Simulation summary

[HSE06] NiRh₄ (Immm): compression modulus = 274 GPa
[PET-OMAD-S (machine-learned potential)] Ir₄P₄TeSe₃ (R3): compression modulus = 173 GPa
[PBEsol] ZnNiNa₂O₄ (P2/m): compression modulus = 120 GPa
[PBEsol] Y2AsSe (Pmmn): compression modulus = 84 GPa
[PET-OMAD-S (machine-learned potential)] HgBe4SSe4 (R3m): compression modulus = 69 GPa
[SevenNet-0 (machine-learned potential)] GaAl₃InCuSe₈ (R3m): compression modulus = 70 GPa
[PET-OMat-S (machine-learned potential)] V₃ZrP₂ (I4mm): compression modulus = 176 GPa
[PBEsol] Nb₂CSi (Imm2): compression modulus = 242 GPa